First-principles data

| Formula | Symmetry | Theory | Formation energy from the elements [eV atom⁻¹] |
|---|---|---|---|
| MoSeTe | R3m | rev-vdW-DF2 | -0.4 |